Simulation summary

monoclinic Sr2Pd6GaGe (strontium palladium gallium germanide) (space group C2/m, #12) was studied in DFT-r2SCAN, where its average Bader volume of Sr equals 19.4 Å³, its average Bader volume of Pd equals 22.6 Å³, its average Bader volume of Ga equals 16.0 Å³ and its average Bader volume of Ge equals 17.1 Å³.
Within DFT-r2SCAN, SrNiIrSi2 (space group I-4m2) is found to have a minimum iridium–silicon bond distance d_min of 2.36 Å, a minimum nickel–silicon bond distance d_min of 2.36 Å and a minimum strontium–silicon bond distance d_min of 3.20 Å.
triclinic SrAg2ScF8 (strontium silver scandium fluoride) (space group P-1, #2) was studied in DFT-r2SCAN, where its B/G ratio equals 2.98, its speed of longitudinal sound waves equals 3.82 km/s, its shear-wave speed cs equals 1.84 km/s, its mean acoustic wave velocity equals 2.07 km/s, its Debye temperature TD equals 255 K and its κL,min equals 0.71 W m⁻¹ K⁻¹.
Within DFT-r2SCAN, beta-NaFeO2-type cadmium germanium nitride is found to have a mean Bader charge on cadmium atoms of 1.06 e, a mean Bader charge on germanium atoms of 2.09 e and a mean Bader charge on nitrogen atoms of -1.58 e.
La3Pt4Sb4 (space group Immm) was studied in DFT-r2SCAN, where its mean Bader charge on lanthanum atoms equals 1.64 e, its mean Bader charge on platinum atoms equals -1.13 e and its mean Bader charge on antimony atoms equals -0.10 e.
tetragonal Sc2TiRh5Si2 (scandium titanium rhodium silicide) (space group P4/mbm, #127) was studied in DFT-r2SCAN, where its reflectance (λ = 450 nm) equals 51 %, its reflectance (λ = 550 nm) equals 48 %, its reflectance (λ = 633 nm) equals 48 % and its reflectance (λ = 650 nm) equals 49 %.
tetragonal intermetallic Mg3Pd12Ag (space group P4/mmm, #123) was studied in DFT-r2SCAN, where its interband contribution to ε2 at 0.5 eV equals 82, its interband contribution to ε2 at 0.75 eV equals 52, its interband contribution to ε2 at 1 eV equals 30, its interband contribution to ε2 at 1.25 eV equals 21, its interband contribution to ε2 at 1.5 eV equals 19 and its interband contribution to ε2 at 2 eV equals 15.
Within DFT-r2SCAN, orthorhombic intermetallic BaRh3Pb6 (space group Cmcm, #63) is found to have an ωp of 3.11 eV, a r.m.s. Fermi speed of 4.78 ×10⁵ m/s, an electrical resistivity times electron MFP of 26.3 ×10⁻¹⁶ Ω m², an ωp,min of 1.24 eV, a largest principal plasma frequency of 4.37 eV and a resistivity scaling figure of merit ρλ for the best axis of 14.0 ×10⁻¹⁶ Ω m².
SrTeO3 (space group Pnma) was studied in DFT-r2SCAN, where its r²SCAN energy gap without spin-orbit interaction equals 3.94 eV.
rhombohedral intermetallic Rh2PdSn4 (space group R-3m, #166) was studied in DFT-r2SCAN, where its interband contribution to ε2 at 3 eV equals 14 and its interband contribution to ε2 at 5 eV equals 8.1.
Within DFT-r2SCAN, trigonal intermetallic Zr10Sn7 (space group P-31m, #162) is found to have a zirconium 4d density of states at the Fermi energy per eV per zirconium atom of 0.81, a tin 5s density of states at the Fermi energy per eV per tin atom of 0.004 and a tin 5p density of states at the Fermi energy per eV per tin atom of 0.10.
monoclinic potassium terephthalate (space group P21/c, #14) was studied in r²SCAN + SOC, where its spin-orbit-induced spin splitting in the valence band equals 0.00 meV, its VB spin-splitting coefficient α equals 0.00 eV Å, its spin-splitting energy ΔE (CB) equals 0.00 meV and its spin-splitting parameter α of the conduction band equals 0.00 eV Å.
Within DFT-r2SCAN, hexagonal intermetallic MgZrCu (space group P-62m, #189) is found to have an interband contribution to ε2 at 0.5 eV of 63, an interband contribution to ε2 at 0.75 eV of 55, an interband contribution to ε2 at 1 eV of 54, an interband contribution to ε2 at 1.25 eV of 37, an interband contribution to ε2 at 1.5 eV of 35 and an interband contribution to ε2 at 2 eV of 16.
Within DFT-r2SCAN, tetragonal intermetallic Mg2TiRh4Sn (space group P4/mmm, #123) is found to have an unscreened intraband plasma energy of 3.71 eV, a lowest bare plasma energy over all polarisations of 3.33 eV, an energy of the lowest-lying plasmon of 15.88 eV, a solar absorptance at zero transmittance of 47 %, a fraction of daylight transmitted by a 10-nm-thick film of 19 % and a width of the energy range where the principal components of Re ε differ in sign of 0.00 eV.
Within DFT-r2SCAN, monoclinic La3Ga2Ge2 (lanthanum gallium germanide) (space group C2/m, #12) is found to have a mean atomic volume of 25.9 Å3/atom.
monoclinic La6As5Se (space group C2/m, #12) was studied in r²SCAN+rVV10, where its G equals 44.3 GPa, its E equals 110 GPa, its Poisson's ratio σ equals 0.25, its ρ equals 6.10 g/cm³, its bulk modulus B equals 73.1 GPa and its universal anisotropy index A^U equals 0.96.
monoclinic intermetallic Ca2Mg3Ir2Ga (space group Cm, #8) was studied in DFT-r2SCAN, where its reflectance (λ = 450 nm) equals 54 %, its reflectance (λ = 550 nm) equals 55 %, its reflectance (λ = 633 nm) equals 57 % and its reflectance (λ = 650 nm) equals 57 %.
Hf3Pt3As4 (space group I-43d) was studied in DFT-r2SCAN, where its E_hull equals 102 meV/atom, its E_coh per atom equals 5.67 eV atom⁻¹, its ρ equals 12.9 g/cm³ and its E_form (SOC) equals -0.898 eV atom⁻¹.
Within DFT-r2SCAN, rhombohedral Sc8C3NS4 (space group R-3m, #166) is found to have a single-crystal elastic constant C11 of 273 GPa, a single-crystal elastic constant C12 of 73.8 GPa, a single-crystal elastic constant C13 of 68.3 GPa, a single-crystal elastic constant C33 of 265 GPa, a single-crystal elastic constant C44 of 105 GPa and a single-crystal elastic constant C14 of -8.9 GPa.
hexagonal Hf5Ga3S (hafnium gallium sulfide) (space group P63/mcm, #193) was studied in DFT-r2SCAN, where its ΔHf equals -0.83 eV atom⁻¹.
Within r²SCAN+U, Ac2ZnCoO6 (space group R-3) is found to have a per-atom electron population of the occupied Ac(5f) states of 0.4, a barycentre of the filled part of the Ac 5f band referenced to the valence band edge Ev of -2.36 eV, a per-atom electron population of the occupied O(2p) states of 4.9 and a barycentre of the filled part of the O 2p band referenced to the valence band edge Ev of -2.17 eV.
Within r²SCAN+rVV10, monoclinic NaTlCa2Cl8 (sodium thallium calcium chloride) (space group P2/m, #10) is found to have a hole mass 22° off [101] of 2.6 m₀, a b-axis hole mass mh,b of 10 m₀ and a hole mass 19° off [10−1] of 11 m₀.
Within DFT-r2SCAN, monoclinic intermetallic Hf2CoIn (space group C2/m, #12) is found to have an unscreened intraband plasma energy of 3.59 eV, a lowest bare plasma energy over all polarisations of 2.06 eV, an energy of the lowest-lying plasmon of 15.69 eV, a solar absorptance at zero transmittance of 43 %, a fraction of daylight transmitted by a 10-nm-thick film of 27 % and a width of the energy range where the principal components of Re ε differ in sign of 0.00 eV.
monoclinic RbMnTiCl6 (rubidium manganese titanium chloride) (space group C2/c, #15) was studied in r²SCAN+U+rVV10, where its per-atom electron population of the occupied Cl(3p) states equals 5.6 and its barycentre of the filled part of the Cl 3p band referenced to the valence band edge Ev equals -3.12 eV.